Computed values

Q: What does r2SCAN+rVV10 give for orthorhombic BeHCl in C222$_1$, no. 20 (orbitals: Be Cl H)?
A: The Be s-orbital character of the CBM in the freestanding monolayer is 10 %, the monolayer CBM Be(p) fraction is 68 %, the Cl s-orbital character of the CBM in the freestanding monolayer is 12 %, the monolayer CBM Cl(p) fraction is 3 % and the H s-orbital character of the CBM in the freestanding monolayer is 1 %.